crystal; symmetry; functional; result
MgHfZn₃; Cmcm, No. 63; r²SCAN; "mean net atomic charge of Mg from Bader analysis 1.49 e; mean net atomic charge of Hf from Bader analysis 1.32 e; mean net atomic charge of Zn from Bader analysis -0.93 e"
Ba4La3F17; P1; r²SCAN; "mean net atomic charge of Ba from Bader analysis 1.74 e; mean net atomic charge of La from Bader analysis 2.37 e; mean net atomic charge of F from Bader analysis -0.83 e"